MgSi2B2 (P-3m1) was studied in r2SCAN+rVV10, where its B0 equals 128 GPa.

RbSbF4 (Ama2, #40) was studied in DD-r2SCANH with spin-orbit coupling, where its minimum direct energy gap less the fundamental gap with the dielectric-dependent hybrid DD-r²SCANH equals 0.11 eV.

Ag3Au3In intermetallic (Cm, #8) was studied in DFT-r2SCAN, where its mass density equals 13.60 g/cm3, its energy above the lowest-energy combination of other phases equals 12 meV/atom and its total density of states (TDOS) at EF equals 0.25 per eV per atom.

The (10-1) surface plane of iron nickel silicide FeNiSi2 (P21, #4) was studied in DFT-r2SCAN, where its surface energy γ equals 1.8 J m-2.